DFT results

crystal; symmetry; case; method; remark; result
3C-SiC; -; vacancy-assisted diffusion of substitutional S on Si sites, path: the lowest for long-range travel, charge 0; r²SCAN; "a rival form or path lies close; not checked against measurements"; "migration energy Em at ΔV/V0 = -1.5% (hydrostatic) 4.636 eV; migration energy Em at ΔV/V0 = +1.5% (hydrostatic) 4.583 eV; migration energy at -2% biaxial strain in the (001) plane for the most favorable orientation 4.230 eV; migration energy at +2% biaxial strain in the (001) plane for the most favorable orientation 4.378 eV; Em under [110] uniaxial stress at -1% strain (most favourable orientation) 4.483 eV; Em under [110] uniaxial stress at +1% strain (most favourable orientation) 4.555 eV"
rutile GeO₂; P4₂/mnm, No. 136; vacancy-assisted diffusion of substitutional S on O sites, path: the lowest for long-range travel, charge 0; r²SCAN; "a rival form or path lies close; not checked against measurements"; "migration energy Em at ΔV/V0 = -1.5% (hydrostatic) 3.936 eV; migration energy Em at ΔV/V0 = +1.5% (hydrostatic) 3.271 eV; activation energy for migration under -2% biaxial strain in the (001) plane 4.128 eV; activation energy for migration under +2% biaxial strain in the (001) plane 3.078 eV; Em under [100] uniaxial stress at -1% strain (most favourable orientation) 3.674 eV; Em under [100] uniaxial stress at +1% strain (most favourable orientation) 3.526 eV"